DFT (r2SCAN) predicts that tetragonal Pd7Au5(113) (space group No. 115) has a surface energy γ of 1.29 J/m2.
r2SCAN+rVV10 gives the (310) surface of RbBa4Sb3O (space group I4/mcm) (remark: may be polar) a surface energy γ of 0.60 J/m2.
DFT (r2SCAN) predicts that orthorhombic BiMg7Ta16O48(100) (space group No. 69) has a surface energy γ of 1.20 J/m2.
r2SCAN+rVV10 gives orthorhombic ZnHfN2(100) (space group No. 33) a surface energy γ of 1.99 J/m2.
DFT (r2SCAN) gives the (114) surface of Ti4ZnGe7 (space group I-4m2) a surface energy γ of 1.33 J/m2.
DFT (r2SCAN) predicts that the (100) surface of Sc16HfCo24Ir7 (space group C2/m) has a surface energy γ of 2.02 J/m2.
DFT (r2SCAN) predicts that the (02-21) surface of Sc3MgAg4 (space group R-3m) has a surface energy γ of 1.32 J/m2.
r2SCAN+rVV10 predicts that the (311) surface of Mg3Zr3N (space group Fd-3m) has a surface energy γ of 1.52 J/m2.
DFT (r2SCAN) gives the (111) surface of UMgPd6 (space group P4/mmm) a surface energy γ of 1.55 J/m2.
DFT (r2SCAN) gives eta6-Cu5Sn4(10-1) a surface energy γ of 0.86 J/m2.
r2SCAN+rVV10 predicts that rhombohedral PbSnTe2(10-14) (space group No. 166) has a surface energy γ of 0.34 J/m2.
DFT (r2SCAN) predicts that the (0001) surface of Ni5CuSi3 (space group P63/mcm) (no spin) (remark: perhaps lowered by a distortion) has a surface energy γ of 1.74 J/m2.
DFT (r2SCAN) predicts that trigonal FeGaTeO6(0001) (space group No. 163) has a surface energy γ of 0.94 J/m2.
DFT (r2SCAN) predicts that tetragonal ZrCo2Si2(105) (space group No. 139) (treated as non-magnetic) has a surface energy γ of 2.30 J/m2.
DFT (r2SCAN) predicts that orthorhombic FeNi5Al2(001) (space group No. 65) has a surface energy γ of 2.41 J/m2.
r2SCAN+rVV10 gives cubic Mo7TeF48(100) (space group No. 229) a surface energy γ of 0.04 J/m2.
r2SCAN+rVV10 gives orthorhombic PbGeS2(112) (space group No. 26) a surface energy γ of 0.49 J/m2.
DFT (r2SCAN) gives α-stannous tungstate(100) a surface energy γ of 0.37 J/m2.
DFT (r2SCAN) gives rhombohedral MnZrO3(10-14) (space group No. 161) (remark: may be polar) a surface energy γ of 1.49 J/m2.
DFT (r2SCAN) predicts that the (112) surface of La2Pd5Cu5 (space group Cmmm) has a surface energy γ of 1.50 J/m2.
r2SCAN+rVV10 gives cubic yttrium zirconate(211) (space group No. 227) a surface energy γ of 1.87 J/m2.
DFT (r2SCAN) gives orthorhombic Hf3Mn2Ga6(102) (space group No. 59) a surface energy γ of 1.60 J/m2.
r2SCAN+U predicts that the (311) surface of MnSc2O4 (space group Fd-3m) has a surface energy γ of 1.52 J/m2.
DFT (r2SCAN) predicts that orthorhombic Sc6Rh2Al(011) (space group No. 71) has a surface energy γ of 1.37 J/m2.